We ran GGA-PBEsol on Ta2Nb4FeIr (Pm) and found that its D(E) averaged from about 0.2 eV below to about 0.2 eV above EF is 0.654 states/eV per atom.
We ran GAM on hexagonal Mn3S2Te (#186) (remark: doubtful: it includes the strain energy of another functional's geometry) and found that its ΔEf is -0.57 eV per atom.
We ran r²SCAN on TiW2Al6 (C222) (at 9 GPa) and found that its longest Ti–X distance (X = first-shell neighbor) is 2.780 Å and its volume change is -5.363 %.
We ran HSE on a sheet of ZrSnSSe3 and found that its ionization potential is 6.49 eV.